[r2SCAN meta-GGA] orthorhombic Ag-Au compound Ag₃Au₂ (space group Immm, orthorhombic): calculated band gap = 0.0 eV
[r2SCAN meta-GGA] monoclinic Eu-Rh compound Eu₅Rh₂ (space group C2/c, monoclinic): calculated band gap = 0.0 eV
[HSE06 hybrid DFT] orthorhombic CaFe₂O₁₀P₂ (space group Fddd, orthorhombic): calculated band gap = 0.0 eV
[HSE06 hybrid DFT] tetragonal IOTb (space group P4/nmm, tetragonal) (remark: 4f levels left out): calculated band gap = 4.5 eV
[HSE06 hybrid DFT] Ag3IrF7 (space group Cm): calculated band gap = 1.7 eV
[HSE06 hybrid DFT] monoclinic C₁₆H₁₃BrO₂ (space group P2₁, monoclinic): calculated band gap = 3.4 eV
[HSE06 hybrid DFT] orthorhombic nickel zirconium germanide Ni₂ZrGe (space group Cmcm, orthorhombic): calculated band gap = 0.0 eV
[HSE06 hybrid DFT] rhombohedral rubidium potassium hydride RbKH₂ (space group R-3m, rhombohedral): calculated band gap = 4.1 eV